SOGGA gives rhombohedral B2NP (R3m) (-0.75% (0001) biaxial strain) a mean atomic volume of 8.5 Å³/atom.

DFT (r2SCAN) gives MgZnSSe (P63mc) (at 4 GPa) a mean atomic volume of 21.5 Å³/atom.

DFT (PBEsol) gives orthorhombic Ta5Mo3 (Cmmm) a mean atomic volume of 16.7 Å³/atom.

BLYP gives monoclinic Li2SrSnTeSe3 (Cm) (remark: doubtful: it relaxed to a cell whose proportions differ from the given one's by over 8%) a mean atomic volume of 30.4 Å³/atom.

DFT (r2SCAN) predicts that GaAlNP (R3m) (+0.5% biaxial strain in the (0001) plane) has a mean atomic volume of 15.6 Å³/atom.

rev-vdW-DF2 gives Ca2Cu4Te3Se (Cm) (at 6 GPa) a mean atomic volume of 21.1 Å³/atom.

HSE12 predicts that orthorhombic YLaCu (Cmcm) has a mean atomic volume of 28.8 Å³/atom.

hybrid DFT (HSE06) predicts that stannite Cu2ZnGeS4 (I-42m) (+0.8% uniaxial strain along [001]) has a mean atomic volume of 18.9 Å³/atom.

MACE-MPA-0 (machine-learned potential) predicts that tetragonal ordered Sr0.8Ba0.2O (I4/mmm) has a mean atomic volume of 18.5 Å³/atom.

AM05 predicts that rhombohedral BaAu2Ga (R-3m) has a mean atomic volume of 25.4 Å³/atom.

DFT (r2SCAN) predicts that cubic FeGaGe (F-43m) (remark: doubtful: a missing or small moment may come from starting with too little spin, or none) has a mean atomic volume of 14.7 Å³/atom.

vdW-DF gives TaAgCu2 (Fm-3m) a mean atomic volume of 15.3 Å³/atom.

DFT (r2SCAN) predicts that orthorhombic Zr2Ta2CoIrSi4 (C222) (remark: doubtful) has a mean atomic volume of 16.2 Å³/atom.

TM gives CsYHgF6 (P312) (+1% uniaxial strain along [0001]) a mean atomic volume of 22.0 Å³/atom.

hybrid DFT (HSE06) predicts that tetragonal AuCu2Zn (I-4m2) has a mean atomic volume of 13.9 Å³/atom.

WC gives CaO2 (Cmcm) a mean atomic volume of 13.9 Å³/atom.